Computed values

Crystal, Case, Functional, Remark, Result
the gas-phase ligand exchange Ru(EtCp)(dmpd) + Al(CH3)3 → Ru(EtCp)(CH3) + Al(dmpd)(CH3)2, "dmpd: 2,4-dimethylpentadienyl", PW6B95-D3(BJ)//ωB97X-D3(BJ), not checked against measurements, enthalpy of the singlet transition state for step 1 of 2 relative to the separated reactants at 298 K 59.0 kJ/mol
ligand redistribution Rh(CH2CHCH2)(CO)2(g) + AlH3(g) → RhH(CO)2(g) + AlH2(CH2CHCH2)(g), -, r2SCAN-D4//ωB97X-D3(BJ), not checked against measurements, enthalpy of the singlet transition state for step 1 of 2 relative to the separated reactants at 298 K -75.3 kJ/mol
the gas-phase addition WOCl4 + BH3 → WH(BH2O)Cl4, -, r2SCAN-D4//ωB97X-D3(BJ), not checked against measurements, enthalpy of the singlet transition state for step 2 of 2 relative to the separated reactants at 298 K -22.8 kJ/mol
gas-phase protolysis Si(CH3)3(N(CH3)2) + HI → SiI(CH3)3 + HN(CH3)2, -, PW6B95-D3(BJ)//ωB97X-D3(BJ), the same calculation in ωB97M-V missed its lab check on activation energies, enthalpy of the singlet transition state for step 2 of 2 relative to the separated reactants at 298 K 5.5 kJ/mol